Calculated properties

Pt6AgAu (space group P4/mmm), 1 + 1 superlattice
functional: r²SCAN
mass per unit volume: 19.45 g/cm^3
average nearest-neighbor distance: 2.806 Å
cell parameter a: 3.986 Å
c lattice constant: 7.924 Å
mean interatomic distance between silver and its 12 nearest neighbouring atoms: 2.807 Å
mean interatomic distance between gold and its 12 nearest neighbouring atoms: 2.819 Å

LaPdGa2Si (space group Imm2)
functional: GGA-PBEsol
cell volume per atom: 18.5 A^3/atom